According to r2SCAN, Ce4Pd8CuPtGa6 (space group #121) (remark: doubtful: it includes the strain energy of another functional's geometry) has an energy of mixing from Ce2Pd4CuGa3 and Ce2Pd4PtGa3 in the P-4m2 structure of -19.20 meV/atom.